| compound | space group | case | functional | remark | result |
|---|---|---|---|---|---|
| SiO2 on the basal planes of 4H-SiC | - | C atom (bonded to 1 H at 1.08 Å and 3 Si at 1.86 to 1.87 Å; bonded to the added H; 3.9 Å into the 4H-SiC from the interface at the Si face (0001) of 4H-SiC) at a Si vacancy with added 3 H (charge 0; spin moment 1 μB; 3.1 Å into the 4H-SiC from the interface at the Si face (0001) of 4H-SiC) in a stack | HSE06 ΔSCF | atoms' shifts narrowly missed their lab check; one small model of the interface; the mean of any spin-split line | E_B(C 1s) − ⟨E_B⟩(C 1s inside defect-free 4H-SiC) -0.03 eV |
| Ir(111), with a quarter layer of O in fcc hollows (2×2) | - | C atom (in C5H4N; bonded to H and 2 C; one of 3 alike) of reacted pyridine (split into C5H4N (on Ir and O) and H (on Ir)), coverage 0.98 per nm² | r²SCAN ΔSCF on r²SCAN+rVV10 geometries | not checked against measurements; other products may be lower | core-level C 1s binding-energy shift (relative to C bonded to H and 2 C in gaseous pyridine, a mean over 3 such atoms, after adding the adsorbate-free surface's work function) -1.21 eV; initial-state part of the C 1s shift (relative to C bonded to H and 2 C in gaseous pyridine, a mean over 3 such atoms, after adding the adsorbate-free surface's work function) 0.97 eV; final-state (screening) part of the C 1s shift (relative to C bonded to H and 2 C in gaseous pyridine, a mean over 3 such atoms, after adding the adsorbate-free surface's work function) -2.18 eV |
| hydroxylated wurtzite ZnO(10-10) with 3.0 terminal OH, 3.0 bridging OH and 3.0 H2O per nm² | - | C atom (in C5H7O2; bonded to O and 2 C; one of 2 alike) of reacted acetylacetone (enol) (split into C5H7O2 (on Zn) and H (on O)), adsorption density 0.75 nm⁻² | PBEsol ΔSCF on r²SCAN+rVV10 geometries | not checked against measurements; other products may be lower; less sure, as electrons probably drifted into a level that the hole pulls down | ΔBE of C 1s with respect to C bonded to O and 2 C in isolated acetylacetone (C-O 1.25 Å, C-C 1.43 to 1.50 Å) -1.38 eV |
| O-precovered Ru(0001) (0.25 ML, hcp sites, 2×2) | - | C atom (bonded to O and Cr, and to 3 Ru of the surface; one of 3 alike) of intact adsorbed Cr(CO)6, adsorption density 0.99 nm⁻² | PBEsol ΔSCF on r²SCAN+rVV10 geometries | not checked against measurements; at best metastable, as a reacted form is lower | C 1s CLS with the bare substrate's work function added, vs. gaseous Cr(CO)6 (C site bonded to O and Cr) -2.67 eV |
| β-Si3N4(0001) with 6.0 F and 6.0 NH per nm² | - | C atom (bonded to 3 H and C; 1.6 Å above the adsorbate-free surface's top heavy atom) of intact adsorbed AlEt3, coverage 0.67 per nm² | HSE06 ΔSCF on r²SCAN+rVV10 geometries | not checked against measurements; at best metastable, as a reacted form is lower | C 1s core-level shift with respect to C bound to 3 H and one C in gas-phase triethylaluminum -0.98 eV |
| clean (100) surface of TiN | - | C atom (bonded to 3 H and C; one of 2 alike) of intact adsorbed iPrOH, adsorption density 0.86 nm⁻² | RPBE ΔSCF on r²SCAN+rVV10 geometries | not checked against measurements; the hole is probably overscreened in this small cell | core-level C 1s binding-energy shift (relative to C bonded to 3 H and C in gaseous iPrOH, a mean over 2 such atoms, after adding the adsorbate-free surface's work function) -1.70 eV |
| monoclinic HfO2 | P21/c | C on O's site next to Y on Hf's site, charge +3, on the O site with 3 Hf at 2.04 to 2.14 Å, atom: C with 2 O at 1.29 to 1.30 Å, 1 Hf at 2.27 Å and 1 Y at 2.70 Å, part of the defect | r²SCAN ΔSCF | such values missed their lab check; less sure, as charge may have moved towards the hole | C 1s binding energy minus that of interstitial carbon in charge state +4 -3.32 eV; final-state relaxation contribution to the C 1s BE shift (reference: C interstitial at charge +4) -0.56 eV |
| bare α-Al2O3(0001) | - | C atom (in C2H6ClSi; bonded to 3 H and Si; C-Si 1.88 Å) of reacted SiMe2Cl2 (split into C2H6ClSi (on O) and Cl (on Al)), coverage 0.73 per nm² | HSE06 ΔSCF on r²SCAN+rVV10 geometries | not checked against measurements; other products may be lower | core-level C 1s binding-energy shift (relative to C bonded to 3 H and Si in gaseous SiMe2Cl2) -1.00 eV |
| clean bixbyite In2O3(111) surface | - | C atom (bonded to H, O and 2 C) of intact adsorbed iPrOH, adsorption density 0.56 nm⁻² | PBEsol ΔSCF on r²SCAN+rVV10 geometries | not checked against measurements | C 1s CLS vs. gaseous iPrOH (C bonded to H, O and 2 C) -0.25 eV |
| (101)-oriented α-cristobalite SiO2 with a single-silanol surface concentration of 4.9 × 10¹⁴ cm⁻² | - | C atom (in C4H13MoN2O; bonded to 3 H and N; one of 4 alike) of the adsorbed product of the step O-Mo(NMe2)3* + H2O → O-Mo(NMe2)2(OH)* + HNMe2 (earlier: Mo(NMe2)4 binds at O-H and loses NMe2 as HNMe2), adsorption density 0.61 nm⁻² | PBEsol ΔSCF on r²SCAN+rVV10 geometries | not checked against measurements; not fully relaxed in its magnetic state; the product may have lower forms | C 1s core-level shift (CLS) vs. C bonded to 3 H and N in gas-phase Mo(NMe2)4 0.41 eV |
| bare, unpassivated (-111) surface of the monoclinic polymorph of ZrO2 | - | C atom (bonded to 2 H, C and Zn) of intact adsorbed ZnEt2, adsorption density 0.75 nm⁻² | r²SCAN ΔSCF on r²SCAN+rVV10 geometries | not checked against measurements | ΔBE(C 1s) relative to C bonded to 2 H, C and Zn in gaseous ZnEt2 -0.76 eV; ΔBE_initial(C 1s) vs C bonded to 2 H, C and Zn in gas-phase ZnEt2 0.55 eV; final-state (screening) part of the C 1s shift (relative to C bonded to 2 H, C and Zn in gaseous ZnEt2) -1.31 eV |
| clean (110) surface of In0.5Ga0.5As | - | C atom (bonded to 2 O and C) of intact adsorbed acetic acid, adsorption density 0.69 nm⁻² | HSE06 ΔSCF on r²SCAN+rVV10 geometries | not checked against measurements; the alloy is an ordered stand-in; less sure, as electrons probably drifted into a level that the hole pulls down | C 1s core-level shift with respect to C bound to 2 O and another C in gaseous AcOH -1.57 eV |
| adsorbate-free W(110) | - | C atom (in CH3; bonded to 3 H, and to 3 W of the surface) of the adsorbed product of the step NMe2* → NMe* + CH3* (earlier: NMe2 is adsorbed alone), adsorption density 0.88 nm⁻² | PBEsol ΔSCF on r²SCAN+rVV10 geometries | not checked against measurements; the product may have lower forms | core-level C 1s binding-energy shift (relative to C bonded to 3 H and N in gaseous HNMe2, after adding the adsorbate-free surface's work function) -1.92 eV |
| clean β-Ga2O3(010) slab | - | C atom (bonded to H and 2 C; one of 3 alike) of intact adsorbed pyridine, adsorption density 0.73 nm⁻² | PBEsol ΔSCF on r²SCAN+rVV10 geometries | not checked against measurements; the surface is metastable, as it has a lower form | core-level C 1s binding-energy shift relative to C bonded to H and 2 C in gaseous pyridine, a mean over 3 such atoms 0.63 eV |
| bare GaN(10-10) | - | C atom (in C4H13N2Si; bonded to 3 H and N; C-N 1.49 Å; one of 2 alike) of reacted SiH(NMe2)3 (split into C4H13N2Si (on Ga and N) and C2H6N (on Ga)), coverage 1.01 per nm² | r²SCAN ΔSCF on r²SCAN+rVV10 geometries | not checked against measurements; other products may be lower | C 1s binding energy shift with respect to C bound to 3 H and one N in gaseous tris(dimethylamino)silane -0.07 eV; C 1s XPS binding energy shift due to initial-state effects, relative to C attached to 3 H and N in 3DMAS vapor 1.35 eV; final-state (screening) part of the C 1s shift relative to C bonded to 3 H and N in gaseous SiH(NMe2)3 -1.42 eV |
| hydroxylated hexagonal La2O3(0001) (10.0 OH/nm²) | - | C atom (bonded to H and 2 C; one of 3 alike) of intact adsorbed pyridine, adsorption density 0.83 nm⁻² | HSE06 ΔSCF on r²SCAN+rVV10 geometries | not checked against measurements; one of several forms of this termination; the surface is metastable, as it has a lower form; a little less sure, as it converged slowly | core-level C 1s binding-energy shift relative to C bonded to H and 2 C in gaseous pyridine, a mean over 3 such atoms -0.93 eV |
| adsorbate-free Pt(111) | - | C atom (in C9H15Pt; bonded to 3 H and Pt; 5.7 Å above the adsorbate-free surface's top heavy atom) of the adsorbed product of the step Pt(MeCp)Me3 → C9H15Pt* + H* (Pt(MeCp)Me3 dissociates at a C-H bond of the ring's methyl), adsorption density 0.94 nm⁻² | r²SCAN ΔSCF on r²SCAN+rVV10 geometries | not checked against measurements; the program warned about the relaxation's electronic state; the product may have lower forms; a charge-transfer final state, so the main line may lie higher | C 1s XPS chemical shift vs. C bonded to 3 H and Pt in gas-phase (MeCp)PtMe3 (adsorbate-free surface work function added) 0.34 eV; final-state (screening) part of the C 1s shift (relative to C bonded to 3 H and Pt in gaseous Pt(MeCp)Me3, after adding the adsorbate-free surface's work function) -1.85 eV |
| bare Cu(111) | - | C atom (bonded to 3 H and C; one of 3 alike) of intact adsorbed (3-aminopropyl)triethoxysilane, coverage 0.67 per nm² | r²SCAN ΔSCF on r²SCAN+rVV10 geometries | not checked against measurements | core-level C 1s binding-energy shift (relative to C bonded to 3 H and C in gaseous APTES, after adding the adsorbate-free surface's work function) -0.78 eV; initial-state part of the C 1s shift (relative to C bonded to 3 H and C in gaseous APTES, after adding the adsorbate-free surface's work function) 1.03 eV; final-state (screening) part of the C 1s shift (relative to C bonded to 3 H and C in gaseous APTES, after adding the adsorbate-free surface's work function) -1.81 eV |
| clean (110) surface of GaAs | - | C atom (bonded to 2 H, C and Ga; C-C 1.53 Å, C-Ga 1.99 Å; one of 2 alike) of intact adsorbed GaEt3, adsorption density 0.74 nm⁻² | r²SCAN ΔSCF on r²SCAN+rVV10 geometries | not checked against measurements; at best metastable, as a reacted form is lower | C 1s core-level shift vs. C bonded to 2 H, C and Ga in gas-phase GaEt3 -1.24 eV; initial-state C 1s shift relative to C bonded to 2 H, C and Ga in triethylgallium vapour 0.27 eV; final-state (screening) part of the C 1s shift (relative to C bonded to 2 H, C and Ga in gaseous GaEt3) -1.51 eV |
| bare anatase TiO2(101) | - | C atom (bonded to 3 H and Si; one of 3 alike) of intact adsorbed SiHMe3, coverage 0.86 per nm² | HSE06 ΔSCF on r²SCAN+rVV10 geometries | not checked against measurements | core-level C 1s binding-energy shift (relative to C bonded to 3 H and Si in gaseous SiHMe3) -0.21 eV |
| adsorbate-free Co(0001) | - | C atom (in CH3; bonded to 3 H, and to 3 Co of the surface; one of 3 alike) of the adsorbed product of the step AlMe* → Al* + Me* (earlier: AlMe3 monomer dissociates at its bond to Me, then the fragment gives Me to the face), adsorption density 1.19 nm⁻² | RPBE ΔSCF on r²SCAN+rVV10 geometries | not checked against measurements; the product may have lower forms | C 1s CLS (reference: C bonded to 3 H and Al in TMAl gas, WF of the adsorbate-free surface added) -0.69 eV |
| F–Si(100)(2×1) with one Si–F bond per dimer atom | - | C atom (in C2H6N; bonded to 3 H and N; one of 2 alike) of reacted Ti(NMe2)4 (split into C6H18FN3Ti (with F from the slab, with no bond to the surface) and C2H6N (on Si)), adsorption density 0.85 nm⁻² | r²SCAN ΔSCF on r²SCAN+rVV10 geometries | not checked against measurements; other products may be lower | core-level C 1s binding-energy shift relative to C bonded to 3 H and N in gaseous Ti(NMe2)4, a mean over 8 such atoms 0.36 eV; initial-state part of the C 1s shift (relative to C bonded to 3 H and N in gaseous Ti(NMe2)4, a mean over 8 such atoms) 1.72 eV; final-state (screening) part of the C 1s shift (relative to C bonded to 3 H and N in gaseous Ti(NMe2)4, a mean over 8 such atoms) -1.36 eV |
| AlN(0001), with three F for every four top Al atoms | - | C atom (bonded to 2 O and C) of intact adsorbed acetic acid, coverage 1.00 per nm² | r²SCAN ΔSCF on r²SCAN+rVV10 geometries | not checked against measurements; the slab has an unscreened polarization field; a bond of the surface opens; less sure, as electrons probably drifted into a level that the hole pulls down | C 1s core-level shift with respect to C bound to 2 O and another C in gaseous AcOH 1.40 eV; final-state contribution to the C 1s core-level shift relative to C bonded to 2 O and C in gas-phase AcOH -2.09 eV |
| gaseous acetaldehyde (MeCHO) | - | C atom (bonded to 3 H and C), molecule in vacuo | CCSD(T) with a fixed core hole on r²SCAN+rVV10 geometries | - | C 1s core-level shift with respect to C bound to 4 H atoms in gaseous CH4 0.58 eV |